Calculated properties

Formula & Symmetry & Case & Theory & Remark & Result \\
\hline
Be₂Mg₂Se₃Te & R3m & - & PET-MAD-S 1.6 (machine-learned potential) & - & cell volume per atom 23.1 A^3/atom \\
Nb₂VMn₃ & P4/mmm & (110) in-plane biaxial strain of +3%, no out-of-plane cell relaxation & DFT (r2SCAN) & without LO-TO splitting & highest phonon wavenumber at q = 0 (without LO–TO splitting) 315 cm⁻¹ \\
Cu2NiPt & P4/mmm & - & EAM (force field) & - & lowest Γ-point phonon frequency excluding acoustic modes (imaginary reported as negative) 144.9 cm⁻¹ \\
Cs₂Li₄AsSb & Pmm2 & - & hybrid DFT (HSE06) & without LO-TO splitting & highest phonon wavenumber at q = 0 (without LO–TO splitting) 436 cm⁻¹ \\